When tetragonal Bi<sub>2</sub>BrO<sub>4</sub>Tb in #123 is calculated with r2SCAN shifted to the HSE06 gap, the n<sub>o</sub>(589 nm) is 2.40 and the index of refraction for c-polarized light (589 nm) is 2.30.

We ran DFT-HSE06 on tetragonal Cu<sub>2</sub>Fe in #139 and found that its calculated bandgap energy is 0.00 eV.

When RhCuZn6 in Pmm2 is calculated with DFT-r2SCAN, the ⟨q<sub>Bader</sub>⟩(Rh) is -0.78 e, the ⟨q<sub>Bader</sub>⟩(Cu) is -0.21 e and the ⟨q<sub>Bader</sub>⟩(Zn) is 0.16 e.

We ran DFT-r2SCAN on tetragonal ordered CaZn<sub>2</sub>In<sub>1.5</sub>Al<sub>0.5</sub> in #115 and found that its occupation n_3d per Zn atom is 10, its barycentre of the filled part of the Zn 3d band referenced to the Fermi energy is -7.52 eV, its occupation n_5s per In atom is 1.5, its barycentre of the filled part of the In 5s band referenced to the Fermi energy is -5.83 eV, its occupation n_5p per In atom is 3.2 and its barycentre of the filled part of the In 5p band referenced to the Fermi energy is -2.45 eV.

We ran DFT-HSE06 on triclinic C<sub>8</sub>H<sub>4</sub>F<sub>4</sub>N<sub>2</sub>O in #2 and found that its calculated minimum direct band gap is 4.83 eV and its calculated fundamental gap including spin–orbit effects is 4.59 eV.

When HfZrZn17 in R3m is calculated with DFT-r2SCAN, the volume-normalised absorption cross-section of a small spherical particle in water over 400–700 nm is 8.9 μm²/μm³ and the volume-normalised absorption cross-section of a small spherical particle in water over 700–1350 nm is 4.4 μm²/μm³.

We ran DFT-r2SCAN on monoclinic Ag<sub>4</sub>Au<sub>3</sub>In in #12 and found that its Im ε<sub>inter</sub> at ħω = 3 eV is 5.7 and its Im ε<sub>inter</sub> at ħω = 5 eV is 3.7.

When tetragonal LaSbZr in #129 is calculated with r2SCAN+rVV10, the ⟨q<sub>Bader</sub>⟩(La) is 1.17 e, the ⟨q<sub>Bader</sub>⟩(Zr) is 0.65 e and the ⟨q<sub>Bader</sub>⟩(Sb) is -1.82 e.